First-principles data

r²SCAN+rVV10 run on C15H18F2O4 (P2_1, no. 4) finished: distance to the next valence band = 0.00 eV
r²SCAN+rVV10 run on cubic BiK3 finished: distance to the next valence band = 0.00 eV
r²SCAN+rVV10 run on AgC2N2H4S (P-1, no. 2) finished: distance to the next valence band = 0.20 eV
r²SCAN+rVV10 run on CsI3Zn (Cmc2_1, no. 36) finished: distance to the next valence band = 0.00 eV